Mg6CoNi2 (space group P2), +2% biaxial strain in the (001) plane
functional: DFT (PBEsol)
magnetic moment: 0.10 μB/atom

TbYAl4 (space group P6/mmm, No. 191), -2.4% biaxial strain in the (11-20) plane
functional: DFT (PBEsol)
magnetic moment: 1.00 μB/atom

lithium niobate-type TiFeO3, +1% biaxial strain in the (0001) plane
functional: DFT (PBE)
magnetic moment: 0.00 μB/atom

RhCo (space group P-6m2, No. 187), +1% biaxial strain in the (11-20) plane
functional: DFT (PBEsol)
magnetic moment: 1.21 μB/atom